DFT results

When zinc impurity at the CSL Σ3 (112)[1-10] symmetric tilt boundary in face-centred cubic copper (one solute atom per 0.63 nm²) is calculated with DFT (r2SCAN) (remark: not checked against measurements), the surface segregation energy from a substitutional site in bulk Cu, solute left at its as-cleaved site (negative if bound) is -0.25 eV.